{"formula": "substrate-free ZrO₂ film 5 cation layers thick, cut parallel to the (111) plane of the monoclinic P21/c crystal", "case": "peroxide-type oxygen adsorption on both sides, 1 O per side per 49 Å² cell", "xc": "r2SCAN+rVV10", "remark": "not checked against measurements; the k-mesh can miss a band edge", "ionisation energy (mean of both faces) [eV]": 6.57, "electron affinity (mean of both faces) [eV]": 3.15, "calculated band gap (counting any surface states) [eV]": 3.4}
{"formula": "all-amorphous Al₂O₃-on-InGa₃Zn₂O₈ stack", "case": "W on Ga's site with added H (charge +4; 2.8 Å into the amorphous InGa3Zn2O8 from the interface; nearest its centre are H at 1.7 Å, W at 1.7 Å and O at 1.9 Å) in a stack", "xc": "PBEsol on HSE06 geometries", "remark": "atoms' shifts narrowly missed their lab check; one small model of the interface; includes a wider rearrangement of the stack; a lower structure may be missing", "initial-state Zn 2p binding-energy shift caused by the defect (one atom 4.1 Å from the defect's centre) [eV]": 0.52, "initial-state O 1s binding-energy shift caused by the defect (one atom 4.5 Å from the defect's centre) [eV]": 0.30, "initial-state O 1s binding-energy shift caused by the defect (one atom 4.6 Å from the defect's centre) [eV]": 0.58, "initial-state Zn 2p binding-energy shift caused by the defect (one atom 4.6 Å from the defect's centre) [eV]": 0.62}
{"formula": "an O vacancy in amorphous In-Ga oxide (In:Ga = 1:5)", "case": "180-atom sample no. 4, Fermi level at the conduction band minimum, against ½O2", "xc": "HSE06 (relaxed in HSE06)", "remark": "a learned potential made the glass; not checked against measurements; corrected for the glass's own relaxation", "lowest formation energy plus long-range migration barrier (charge +2) [eV]": 4.30}
{"formula": "gas-phase dissociative electron attachment e⁻ + IrCp(SMe2) → Ir(SMe2)⁻ + Cp", "xc": "B2GP-PLYP-D3(BJ)//ωB97X-D3(BJ)", "remark": "not checked against measurements; a ground state's spin is unsure", "thermochemical threshold energy at 0 K [eV]": 3.33}